Computed values

Q: What does revTPSS give for a sheet of tetragonal BiOCl (1 ML)?
A: The ionization energy is 7.48 eV.

Task: estimate the PBEsol result for KCu3S2 (100) (space group C2/m) (13.2 Å thick film).
Answer: mean distance to the nearest neighbour 2.345 Å, distance between the film's outermost nuclei 12.56 Å and shortest distance between two atoms 2.109 Å

Task: estimate the PBE result for the (0001) surface of LuF3 (space group P-3c1) (3.4 Å film).
Answer: theoretical smallest direct gap 5.964 eV

Q: What does PBE give for HfNbCN (space group P4/mmm)?
A: The energy of formation is -1.14 eV/atom.

Q: What does PBE give for PtFe (10-10) (space group R-3m) (5.5 Å thick film)?
A: The surface energy is 1.83 J/m2.

Task: estimate the HSE03 result for ordered Zr0.5Ti0.5O2 (100) (space group I-4m2) (5.8 Å thick film).
Answer: electron affinity 3.59 eV

Q: What does PW91 give for the (010) surface of Ge3SSeTe (space group Cm) (8.0 Å film)?
A: The surface energy is 0.18 J/m2.

Task: estimate the r2SCAN+rVV10 result for PdNiGeSi (001) (space group P21/m) (18.0 Å thick film).
Answer: density of states within about 0.2 eV of the Fermi level 0.343 states/eV per atom

Q: What does PBEsol give for TaMnGe4 (100) (space group C2/m) (12.2 Å thick film)?
A: The density of states within about 0.2 eV of the Fermi level is 0.541 states/eV per atom, the spin polarisation near the Fermi level is 7.57 % and the largest spin moment on one atom is 1.686 μB.

Task: estimate the PBEsol result for Ag substituting for Ni in Ni3Si (space group Pm-3m) (1 in 24).
Answer: density of states within about 0.4 eV of the Fermi level 0.481 states/eV per atom

Q: What does PBEsol give for a neutral O interstitial (O(i)) in ordered Ge0.875Si0.125 (space group Cmm2) (32-atom supercell, Ge-rich conditions)?
A: The defect formation energy is -2.09 eV.

Task: estimate the revPBE result for Rb2CrF6 (space group Fm-3m).
Answer: theoretical band gap 0.00 eV

Task: estimate the r2SCAN result for a neutral Na vacancy (V(Na)) (site 3 of 4) in Na6AsPS8 (space group P-4) (32-atom cell, chemical potentials of the pure elements).
Answer: defect formation energy 3.31 eV

Experimentally, bulk PdSi (B31, Pnma) has a band gap of 0 eV (a metal, no gap).
Q: What does PBE give for MnP-type PdSi (100) (5.6 Å thick film)?
A: The theoretical band gap is 0.00 eV.

Measurements on Al2O3 (α, R-3c) find a band gap of 8.8 eV (direct).
Q: What does PBEsol give for theta-Al2O3?
A: The theoretical smallest direct gap is 4.451 eV.

Q: What does PW91 give for a Ni-on-Ti substitution (Ni(Ti)) in BaSrTiSnO6 (space group I-4) (sublattice concentration 1/4) (remark: doubtful: it includes the strain energy of another functional's geometry)?
A: The substitution energy is 9.02 eV.